## HfIr3B2 [P6/mmm]
r2SCAN results
bulk modulus B_0: 298 GPa